DFT results

TaMoCo3Ni3 (Amm2), neutral Ta-on-Co antisite (site 1 of 2), 32-atom cell by GGA-PBEsol -> mean outward relaxation of the nearest neighbours around the defect 0.067 angstrom, displacement d_max of the most displaced host atom 0.194 angstrom
Pt₄O₄SeS₃ (P3m1, #156) by rVV10 -> heat of formation -0.47 eV per atom
PaSO (F4̄3m, #216), (110)-oriented surface, film 6.3 angstroms in thickness by GGA-PBEsol (remark: doubtful: the cells may differ in a second way, such as a distortion that only some of them made, so their differences needn't come from the stated change) -> work function 3.05 eV
Y₂InGaO₆ (R3, #146) by GGA-PBEsol -> VRH shear modulus G 63.54 GPa, Hill-averaged Young's modulus 168.6 GPa, frequency of the highest optical mode at Γ in the computed cell 604.6 1/cm, ΔE_mix vs. R32 YInO₃ and R32 YGaO₃ -4.100 meV atom⁻¹, ν (Hill average) 0.327, longitudinal wave velocity of the polycrystalline aggregate 6.426 km/s
GaAl7 (R-3m) by LDA -> DOS near EF (about ±0.4 eV) 0.379 states/eV per atom
Cs₂SiF₆ (cesium fluorosilicate) (Fm3̄m, #225), (110)-oriented surface, film 9.4 angstroms in thickness by HSE06@PBE -> calculated minimum direct band gap 8.421 eV
Sr₂ZrTiO₆ (I4/m, #87), (100)-oriented surface, film 8.4 angstroms in thickness by GGA-PBEsol -> surface energy 1.14 J m⁻²
rock-salt zirconium mononitride, (110)-oriented surface, film 6.5 angstroms in thickness by rev-vdW-DF2 (remark: doubtful: it includes the strain energy of another functional's geometry) -> surface energy 3.00 J m⁻²
TiVGe₂Si₂ (F222, #22), neutral Ge on the Ti site (Ge_Ti), 36-atom supercell, referenced to the pure elements by r2SCAN+rVV10+SOC (remark: doubtful: it includes the strain energy of another functional's geometry) -> formation energy E_f 5.25 eV
Nowotny–Juza lithium zinc phosphide, (110)-oriented surface, film 14.2 angstroms in thickness by PET-OMAD-S (machine-learned potential) -> surface energy 0.71 J m⁻²
PtPdSi (P6̄2m, #189), (101̄0)-oriented surface, film 5.6 angstroms in thickness by GGA-PBEsol -> DOS near EF (about ±0.2 eV) 0.425 states/eV per atom
HgZnTe₂ (P4̄m2, #115), neutral Te vacancy defect (Vac_Te), 32-atom supercell, referenced to the pure elements by GGA-PBE (remark: doubtful) -> formation energy E_f 1.56 eV